Simulation summary

crystal; system; method; remark; segregation energy relative to a substitutional site in bulk Ru (negative = favorable segregation) [eV]
Cu in hcp Ru at the symmetric tilt grain boundary with boundary plane (20-21) and rotation axis [1-210]; substitutional at a Ru site 1.3 Å from the GB plane, one solute per 0.72 nm²; r2SCAN; this method missed its lab check; -0.45